hydroxyl-terminated α-Al2O3(0001) at a bridging OH coverage of 15.3 nm⁻², C atom (in a molecule with no bond to the surface; bonded to N and 3 C; one of 2 alike) of intact adsorbed Mo(NtBu)2(NMe2)2, surface coverage 0.73 nm⁻² / r2SCAN ΔSCF on r2SCAN+rVV10 geometries (remark: its lab check passed, but had no case like this) / C 1s BE (vs. E_vac of the adsorbate-free surface, one-point calibration to experiment) 290.37 eV
otherwise clean Si(111)-2×2 with adatoms, reaction Br* + H* → HBr(g) (recombinative desorption) at an adatom and the nearest rest atom (Ge-Br and Ge-H), 1.54 nm² cell / HSE06-D3(BJ)//r2SCAN+rVV10 (remark: not checked against measurements) / reaction energy ΔE with the products at infinite separation 1.94 eV
monoclinic HfO2 (P21/c), Ta on Hf's site next to Y on Hf's site, charge +1, spin 1/2, about C1 symmetry, nucleus: Hf with 7 O at 2.03 to 2.29 Å, 2.14 Å from the atom with the most spin / PBEsol on HSE06 geometries / Voronoi spin population of the atom -0.010 electrons
polar orthorhombic Hf0.5Zr0.5O2 (space group Pca2_1) with 3.12% of the cations replaced by Si and 3.12% by Ce, stress-free, Hf15Zr15SiCeO64 SQS supercell, one configuration / HSE06 (remark: not checked against measurements) / computed Eg (counting any defect levels) 4.1 eV